Simulation summary

r2SCAN + T-matrix and Boltzmann transport gives substitutional I on the C site (I_C) in 4H-SiC (space group P6_3mc) (4H polytype, hexagonal (h) C site, charge +3, no free-carrier scattering, 1e20 defects/cm³) (remark: this method missed its lab check on dopants that give free carriers; the defect's scattering is probably a little low) a κ_lat perpendicular to c at 300 K of 143 W/(m K) and a lattice thermal conductivity along the c axis at 300 K of 128 W/(m K).
PBEsol (partly with r2SCAN force constants) + T-matrix and Boltzmann transport gives a vacancy on N's site in AlN (charge +1, no free-carrier scattering, 1e20 defects/cm³, averaged over directions) (remark: the same calculation in r2SCAN missed its lab check on dopants that give free carriers; the defect's scattering is probably a little low; a lower structure may have been missed; this charge state may not be the stable one) a κL (300 K, boundary MFP 20 nm) of 28.0 W/(m K), a κL (300 K, boundary MFP 100 nm) of 57.7 W/(m K) and a κL (300 K, boundary MFP 1000 nm) of 103 W/(m K).
PBEsol (partly with r2SCAN force constants) + T-matrix and Boltzmann transport predicts that substitutional P on the Ga site (P_Ga) in β-Ga2O3 (space group C2/m) (tetrahedral Ga site, charge +2, no free-carrier scattering, 1e20 defects/cm³, averaged over directions) (remark: the same calculation in r2SCAN missed its lab check on dopants that give free carriers; the defect's scattering is probably a little low) has a κL (300 K, boundary MFP 20 nm) of 5.00 W/(m K), a κL (300 K, boundary MFP 100 nm) of 7.86 W/(m K) and a κL (300 K, boundary MFP 1000 nm) of 11.8 W/(m K).
r2SCAN + T-matrix and Boltzmann transport predicts that Cl at a substitutional site (Cl_C) in cubic diamond (C) (charge -1, 2 unpaired electrons, no free-carrier scattering, 1e20 defects/cm³) (remark: this method missed its lab check on dopants that give free carriers; leaves out scattering by the defect's spin or reorientation) has a κ_lat at 300 K with the defects modeled as pure mass disorder of 876 W/(m K) and a lattice thermal conductivity at 300 K with defect scattering from force-constant changes only of 691 W/(m K).
r2SCAN + T-matrix and Boltzmann transport predicts that substitutional Au on the Al site (Au_Al) in sapphire (Al2O3) (charge -2, Au relaxed off the site, no free-carrier scattering, 1e20 defects/cm³, averaged over directions) (remark: this method missed its lab check on dopants that give free carriers; the defect's scattering is probably a little low) has a κL (300 K, boundary MFP 20 nm) of 10.3 W/(m K), a κL (300 K, boundary MFP 100 nm) of 15.7 W/(m K) and a κL (300 K, boundary MFP 1000 nm) of 20.8 W/(m K).
PBEsol (partly with r2SCAN force constants) + T-matrix and Boltzmann transport predicts that substitutional Hf on the Zn site (Hf_Zn) in ZnInGaO4 (space group R3m) (ordered model, charge +2, no free-carrier scattering, 1e20 defects/cm³, averaged over directions) (remark: the same calculation in r2SCAN missed its lab check on dopants that give free carriers; the defect's scattering is probably a little low; the real, disordered material conducts heat much less well) has a κL (300 K, boundary MFP 20 nm) of 4.67 W/(m K), a κL (300 K, boundary MFP 100 nm) of 7.67 W/(m K) and a κL (300 K, boundary MFP 1000 nm) of 12.6 W/(m K).